Calculated properties

Crystal; Space group; Functional; Remark; Highest phonon wavenumber at q = 0 (without LO–TO splitting) [cm-1]
VZrI₆; No. 162; r²SCAN+D3(BJ); "not the ground state; without LO-TO splitting"; 214
YPt; P63/mmc; MACE-MPA-0 (machine-learned potential); without LO-TO splitting; 151